Computed values

With RPBE//rev-vdW-DF2, we obtain for TiBr2_ads + H_ads → TiBr_ads + HBr_ads on mixed Si/Ti-terminated C54-TiSi2(131) (a < b < c) (remark: no saddle, and the path may rise further) an energy of the proposed path's top above the separately adsorbed reactants of 2.52 eV.